Computed values

| Formula | Case | Theory | Remark | Result |
|---|---|---|---|---|
| α-cristobalite SiO₂(101) with 4.9 single Si-OH groups per nm² | reaction O-AlCl2* + H2O + H2O → O-AlCl(OH)* + HCl + H2O (co-reactant's ligand exchange; following O-H* + AlCl3 → O-AlCl2* + HCl; the grafted Al is bonded to one O and one OH of the surface), 1.63 nm² cell | r2SCAN+rVV10 | - | r(Al-O), bond formed, in the product geometry 1.72 angstrom |
| a-Al₂O₃ slab with 7.2 surface OH per nm² | reaction OH* + PhCOOH → C7H5O2* + H2O (PhCOOH = benzoic acid), 1.11 nm² cell | r2SCAN+rVV10 | one patch of a glass that a learned potential made; other bonds change too; the slab has a lower form | d_Al-O (new bond, product state) 1.79 angstrom |